Calculated properties

1. monoclinic CsRbSb2F8 (C2, no. 5): SevenNet-l3i5+D3(BJ) (machine-learned potential) (remark: doubtful: it relaxed to a cell whose proportions differ from the given one's by over 8%) lowest ω_opt(Γ) (< 0 if imaginary) 38.57 cm⁻¹